First-principles data

1. Nb₂WMo₈ in C2/m, no. 12: r2SCAN minimum nearest-neighbour distance 2.704 angstrom
2. Pt5Ni7 in C2/m: PBEsol minimum nearest-neighbour distance 2.461 angstrom
3. CoNi in C2/m, no. 12: PBEsol minimum nearest-neighbour distance 2.434 angstrom
4. Ti₈N₃O₂ in C2/m, no. 12: PBEsol minimum nearest-neighbour distance 2.052 angstrom
5. Sc3Te2Se2 in C2/m: r2SCAN minimum nearest-neighbour distance 2.748 angstrom
6. CuCd₂GaS₄ in Cm, no. 8: r2SCAN minimum nearest-neighbour distance 2.284 angstrom
7. AuAsTe in Cm, no. 8: PBEsol minimum nearest-neighbour distance 2.562 angstrom
8. Ta₂Se₃ in P2₁/m, no. 11: r2SCAN minimum nearest-neighbour distance 2.512 angstrom
9. PbSn₄Se₅ in C2/m, no. 12: r2SCAN minimum nearest-neighbour distance 2.987 angstrom
10. LaCoN₃ in C2/m, no. 12: r2SCAN minimum nearest-neighbour distance 1.170 angstrom
11. BiMnSe3 in P21/m: PBEsol minimum nearest-neighbour distance 2.428 angstrom
12. Ca₂Ti₂SnO₈ in C2/m, no. 12: r2SCAN minimum nearest-neighbour distance 1.899 angstrom
13. Cu₇Al₃ in C2/m, no. 12: PBEsol minimum nearest-neighbour distance 2.503 angstrom
14. Cd₂Zn₃S₅ in Cm, no. 8: HSE06 minimum nearest-neighbour distance 2.335 angstrom
15. InAu₂SnBi in C2/m, no. 12: PBEsol minimum nearest-neighbour distance 2.781 angstrom
16. NiWO4 in P21/c: r2SCAN minimum nearest-neighbour distance 1.864 angstrom
17. PdNiAu2Sn6 in P21/c: r2SCAN minimum nearest-neighbour distance 2.551 angstrom
18. Sr₃Si₂As₄ in C2/c, no. 15: r2SCAN minimum nearest-neighbour distance 2.331 angstrom
19. Ba3Ag2Sn2 in C2/m: r2SCAN minimum nearest-neighbour distance 2.916 angstrom
20. HgTlCl in P4/nmm, no. 129, (100) surface plane, 8.7 Å film: r2SCAN minimum nearest-neighbour distance 2.850 angstrom
21. K₂HOCl in P2₁/m, no. 11: HSE06 minimum nearest-neighbour distance 0.960 angstrom
22. MgZn₃O₄ in C2/m, no. 12: HSE06 minimum nearest-neighbour distance 1.943 angstrom
23. TiIrAu in C2/m, no. 12: r2SCAN minimum nearest-neighbour distance 2.542 angstrom
24. CsSnSb in C2/m, no. 12: r2SCAN minimum nearest-neighbour distance 2.931 angstrom